Q: What does r2SCAN+rVV10 give for a free-standing HfO$_{2}$ slab (parent phase: polar orthorhombic Pca21, orientation: (001), cation layers: 6) (polar axis c, 1×2 cell, with 2 × (OH⁻ added on the positive face and H⁺ added on the negative face), doped with 1 Be for Hf and 1 O vacancy per 52 Å² cell, dopants in the outermost cation layer at the polarization's positive face) (remark: not checked against measurements; includes a lasting rearrangement of the host)?
A: The solution energy (taking up wurtzite BeO and giving off monoclinic HfO2) is 0.868 eV per Be.